Computed values

DFT (r2SCAN) predicts that a Zn atom (bonded to 5 O; 3.82 Å from the defect) at an O vacancy holding two H (charge 0; as two H on metals; the missing O was bonded to 1 Ga and 3 Zn; nearest metals Zn at 1.7 Å, Zn at 1.9 Å, Zn at 2.5 Å, Ga at 3.1 Å and In at 3.4 Å) in a-InGaZnO4 (remark: not checked against measurements; a learned potential made the glass; with the core hole its sign may differ) has a ΔE_B(Zn 1s, initial state) with respect to the pristine-film Zn average of -0.50 eV and an initial-state Zn 1s core-level shift (CLS) from the same atom's binding energy in the pristine structure of -0.03 eV.
DD-PBE0 on HSE06 geometries gives an iridium atom occupying a silicon lattice site (IrSi) in α-quartz silicon(IV) oxide in P3_221, No. 154 (charge 0, spin 3/2, about C1 symmetry, nucleus: Ir with 4 O at 1.84 to 1.86 Å, part of the defect and with the most spin) a site spin magnetisation (Voronoi-cell integration) of 2.006 electrons.